{"formula": "Sr3AsClBr2", "sg": "P4/mmm", "xc": "PET-OMat-S (machine-learned potential)", "shear modulus (Hill average) [GPa]": 19.51, "Young's modulus (Hill average) [GPa]": 48.25, "elastic constant C11 [GPa]": 74.27, "elastic constant C12 [GPa]": 9.88, "elastic constant C13 [GPa]": 9.09, "elastic constant C33 [GPa]": 70.25}